formula, symmetry, system, method, remark, result
triclinic ZrHf2Si3N8, #1, (010) plane strained biaxially by +2%, DFT (PBEsol), -, longest Zr bond length in the first coordination shell 2.216 angstrom; strain component in the direction normal to (010) -1.457 %
Zn3SeTe2, P3m1, -, r²SCAN+D3(BJ), -, hole conductivity effective mass (directional harmonic mean) 0.273 mₑ
trigonal lanthanum lutetium oxide (LaLuO3), #156, uniaxial [0001] strain of -1%, DFT (PBEsol), -, lattice constant a 3.757 angstrom; unit-cell edge length c 5.814 angstrom; mass density 8.456 g/cm3; mean nearest-neighbour (NN) spacing 2.267 angstrom; shortest Lu–neighbor distance in the first coordination shell 2.134 angstrom; longest Lu bond length in the first coordination shell 2.200 angstrom
cubic ordered Al0.75Ga0.25N, #221, pressure: 3 GPa, PET-OMat-S (machine-learned potential), without LO-TO splitting, highest Γ-point phonon frequency 668 cm^-1